Calculated properties

In2Ga2SnO8 (C2/m) was studied in r²SCAN, where its cell length a equals 11.69 Å, its length of lattice vector b equals 3.172 Å, its cell length c equals 10.22 Å, its density equals 6.442 g/cm3, its average nearest-neighbor distance equals 1.999 Å and its β (conventional cell) equals 123.1 deg.
Within r²SCAN, NbC (P-6m2) (-1.6% uniaxial strain along [0001]) is found to have a cell length a of 3.070 Å, a cell length c of 2.817 Å, a density of 7.580 g/cm3, an average nearest-neighbor distance of 2.264 Å, a d$_{min}$(C–first shell) of 2.264 Å and a largest C–ligand distance in the first coordination shell of 2.264 Å. Experimentally, unstrained NbC (Fm-3m) has a density of 7.78 g/cm³ (theoretical density).
Fe$_3$Au$_8$ (C2/m, #12) (no spin) was studied in r²SCAN, where its cell length a equals 8.796 Å, its length of lattice vector b equals 4.061 Å, its cell length c equals 10.11 Å, its density equals 16.68 g/cm3 and its average nearest-neighbor distance equals 2.630 Å.
gamma-selenium dioxide was studied in r2SCAN+D3(BJ), where its cell length a equals 5.083 Å, its length of lattice vector b equals 4.494 Å, its cell length c equals 14.69 Å, its density equals 4.392 g/cm3, its average nearest-neighbor distance equals 1.691 Å and its d$_{min}$(O–first shell) equals 1.631 Å. Experimentally, SeO2 (downeyite, P42/mbc) has a density of 4.161 g/cm³ (X-ray).
C6H14N4O4Te2 (P-1) was studied in r2SCAN+D3(BJ), where its cell length a equals 6.165 Å, its length of lattice vector b equals 7.797 Å, its cell length c equals 8.601 Å, its density equals 2.192 g/cm3 and its average nearest-neighbor distance equals 1.173 Å.
Within HSE06, Cs$_4$Ag$_2$PAs (Amm2, #38) (-1.6% biaxial strain in the (100) plane) is found to have a cell length a of 6.608 Å, a length of lattice vector b of 10.93 Å, a cell length c of 8.007 Å, a density of 4.900 g/cm3, an average nearest-neighbor distance of 3.070 Å and a d$_{min}$(Cs–first shell) of 3.667 Å.
Within HSE06, Cu$_2$MnHfS$_4$ (I-42m, #121) is found to have a cell length a of 7.871 Å, a length of lattice vector b of 7.872 Å, a cell length c of 10.75 Å, a density of 4.874 g/cm3, an average nearest-neighbor distance of 2.365 Å and a d$_{min}$(Hf–first shell) of 2.405 Å.
Rh$_4$Co$_4$Hg$_4$Al$_3$Ga (P-43m, #215) (at 1.5 GPa) was studied in PBEsol, where its cell length a equals 6.088 Å, its density equals 11.78 g/cm3, its average nearest-neighbor distance equals 2.633 Å, its d$_{min}$(Rh–first shell) equals 2.635 Å, its largest Rh–ligand distance in the first coordination shell equals 2.638 Å and its volumetric change equals -0.797 %.
Within r²SCAN, MgSnCSe (C2, #5) is found to have a cell length a of 7.629 Å, a length of lattice vector b of 11.45 Å, a cell length c of 5.323 Å, a density of 4.664 g/cm3 and an average nearest-neighbor distance of 2.277 Å.
Within r²SCAN, Ag$_3$CuBr$_8$ (R-3m, #166) (at 1 GPa) is found to have a cell length a of 9.373 Å, a cell length c of 11.81 Å, a density of 5.691 g/cm3, an average nearest-neighbor distance of 2.580 Å, a d$_{min}$(Br–first shell) of 2.508 Å and a largest Br–ligand distance in the first coordination shell of 2.720 Å.
Within r²SCAN, Hg$_2$Zn$_2$S$_3$Te (R3m, #160) (+1% biaxial strain in the (11-20) plane) is found to have a cell length a of 4.104 Å, a cell length c of 41.52 Å, a density of 6.282 g/cm3, an average nearest-neighbor distance of 2.451 Å, a d$_{min}$(Zn–first shell) of 2.322 Å and a largest Zn–ligand distance in the first coordination shell of 2.475 Å.
Within rVV10, Sn$_2$Te$_3$ (R-3m, #166) is found to have a cell length a of 4.354 Å, a cell length c of 61.66 Å, a density of 6.105 g/cm3 and an average nearest-neighbor distance of 3.042 Å.
Pt$_3$Ni$_4$Cu (I4/mmm, #139) (at 5 GPa) was studied in PBEsol, where its cell length a equals 3.713 Å, its cell length c equals 14.09 Å, its density equals 15.11 g/cm3, its average nearest-neighbor distance equals 2.546 Å, its d$_{min}$(Cu–first shell) equals 2.535 Å and its largest Cu–ligand distance in the first coordination shell equals 2.626 Å.
Zr$_2$Se$_3$Te (C2/m, #12) was studied in HSE06+D3, where its cell length a equals 14.60 Å, its length of lattice vector b equals 3.835 Å, its cell length c equals 13.22 Å, its density equals 5.505 g/cm3, its average nearest-neighbor distance equals 2.703 Å and its β (conventional cell) equals 116.9 deg.
Within r2SCAN+rVV10, C$_{12}$H$_4$I$_4$Se$_2$S$_4$ (P-1, #2) (at 4 GPa) is found to have a cell length a of 6.850 Å, a length of lattice vector b of 7.966 Å, a cell length c of 8.497 Å, a density of 3.975 g/cm3, an average nearest-neighbor distance of 1.489 Å and a d$_{min}$(S–first shell) of 1.706 Å.
Within PBEsol, strontium peroxide (SrO$_2$) (Pnma, #62) (+0.5% biaxial strain in the (010) plane) is found to have a cell length a of 8.184 Å, a length of lattice vector b of 4.845 Å, a cell length c of 5.178 Å, a density of 3.870 g/cm3, an average nearest-neighbor distance of 1.822 Å and a d$_{min}$(Sr–first shell) of 2.492 Å. In experiments on unstrained SrO2 (tetragonal, I4/mmm), the density is 4.78 g/cm³ (298 K).